DFT results

GGA-PBEsol gives FeMn2Si in No. 216 (remark: doubtful) an elastic Debye temperature of 655.6 K. PET-MAD-S 1.6 (machine-learned potential) gives Hg2C in Fm-3m a volume of 18.2 Å³/atom. r²SCAN predicts that Pb4SrSe4S in No. 71 (-1% (100) biaxial strain) (remark: doubtful) has a hole mass (harmonic mean over directions) of 0.192 m_e. r²SCAN gives Nb3Ru in Pm-3n a volume of 17.0 Å³/atom. GGA-PBEsol gives NiScSb in No. 216 (cell parameters taken from LuNiSb) a shear modulus (Hill average) of 60.86 GPa, a Young's modulus (Hill average) of 146.5 GPa, an elastic constant C11 of 165.7 GPa, an elastic constant C12 of 40.75 GPa and an elastic constant C44 of 59.80 GPa. r²SCAN predicts that BeMg5S3Se3 in No. 156 has a hole mass (harmonic mean over directions) of 0.762 m_e. LDA (VWN) gives Ta7Ru in I4/mmm a density of states within about 0.2 eV of the Fermi level of 0.857 states/eV per atom. GGA-PBEsol gives TaGeNi12Ga2 in No. 139 a density of states within about 0.4 eV of the Fermi level of 0.775 states/eV per atom.